Calculated properties

Within TASK, tin substituting for gallium near the interface of amorphous SiO2 on amorphous InGaZnO4, model 2 (a-InGaZnO4 side of interface 1, d = 6.3 Å) (remark: one site in one model; shallow levels aren't counted) is found to have a lowest-formation-energy charge state across the whole amorphous InGaZnO4 band gap of 1 e.